{"formula": "cryolite-type Na3NiF6", "xc": "DFT-LDA", "largest local magnetic moment (spin contribution) [μB]": 0.746}
{"formula": "BaSrZn2Sn2", "sg": "P-3m1", "case": "neutral Zn-on-Sn antisite, 24-atom cell, from the pure elements", "xc": "DFT-LDA", "remark": "doubtful: it includes the strain energy of another functional's geometry", "E_f [eV]": 2.06}